DFT results

1. Sc4AlInN6 (C2/m, no. 12), +1% [010] uniaxial strain: PET-OMAD-S (machine-learned potential) strain energy per atom 1.106 meV/atom, axial stress under uniaxial loading (tensile positive) 3.265 GPa
2. 4H-SiC (P63mc), +1% uniaxial strain along [0001], other dimensions held: r2SCAN strain energy per atom 1.784 meV/atom, axial stress under uniaxial loading (tensile positive) 5.642 GPa
3. TiSnF8, nanosheet, biaxial strain ε∥ = +1%: PBE strain energy per atom 1.898 meV/atom, average in-plane stress (tensile positive) 1.010 N/m
4. TaVSe2 (R-3m, no. 166): SevenNet-l3i5 (machine-learned potential) (remark: doubtful: it relaxed to a cell whose proportions differ from the given one's by over 8%) B0 92 GPa
5. W2Re2S4TeSe3 (Pm), at 1 GPa: r2SCAN+rVV10 N(E) within ~0.4 eV of EF 0.369 states/eV per atom
6. rock-salt GeSe (Fm-3m), +3% biaxial strain in the (001) plane, other dimensions held: PBEsol average distance from each atom to its closest neighbor 2.779 Å, minimum first-shell distance around Se 2.779 Å, distance from selenium to the furthest atom in its first coordination sphere 2.862 Å
7. In4PSb3 (Pmm2, no. 25): PET-OMAD-S (machine-learned potential) isotropic shear modulus μ (Hill approximation) 20.49 GPa, modulus of elasticity (Hill average) 53.49 GPa, isotropic Poisson ratio (VRH) 0.305, Vickers hardness HV from an empirical formula 3.094 GPa, longitudinal sound velocity vl (polycrystalline) 3.630 km s⁻¹, isotropic aggregate VS 1.922 km s⁻¹
8. hcp Tm (P63/mmc), +3% biaxial strain in the (0001) plane, other dimensions held: PBE max. atomic spin moment ms 1.207 μ_B; vs experiment: unstrained Tm (hexagonal, P63/mmc): ordered moment 7 μB (for Tm, neutron diffraction)
9. HfReS2Se2 (P3m1, no. 156): PBE+D3(BJ) volume 20.6 Å^3/atom
10. YScInN3 (Imm2): PBE volume 13.2 Å^3/atom
11. MnFeCo6 (P4/mmm, no. 123): MACE-MPA-0 (machine-learned potential) volume 11.3 Å^3/atom
12. AgBiPCl (Pmn21, no. 31): HSE06 calculated direct band gap 0.867 eV